beta-V$_2$Zn$_2$O$_7$ (110) surface in C2/m, No. 12 by r2SCAN+rVV10 => IP 7.70 eV
VAl$_2$O$_5$ in C2/c, No. 15 by HSE06 => calculated electronic band gap 3.25 eV
Rh$_8$Ag$_7$LiS$_{16}$ in Cm, No. 8 by r2SCANh => magnetization M 0.00 μ_B/atom
Hf2Ni2Pd in P4/mbm, (201) surface by r2SCAN (remark: on (201), O next to Hf, H to Hf and Ni) => dissociation barrier of adsorbed H$_2$O (r2SCAN) 0.25 eV, r2SCAN transition-state energy for H$_2$O dissociation -0.791 eV